formula  symmetry  theory  calculated electronic band gap [eV]
AuRbI2  R-3m, No. 166  hybrid DFT (HSE06)  4.16
CdK3F6  P-1, No. 2  hybrid DFT (HSE06)  0.83
NpCaLi2S4  I-4m2, No. 119  hybrid DFT (HSE06)  2.35
C12H12CdN4O5S  P-1, No. 2  hybrid DFT (HSE06)  3.81
Co8IrS8  Fm-3m  hybrid DFT (HSE06)  0.00
AgC2N5  P2_1/c, No. 14  hybrid DFT (HSE06)  4.38
Ca6PN2I3  C2/m, No. 12  r2SCAN+rVV10  2.40
Ge3Te2Se  Pmmn, No. 59  GW (G₀W₀@HSE06)  0.59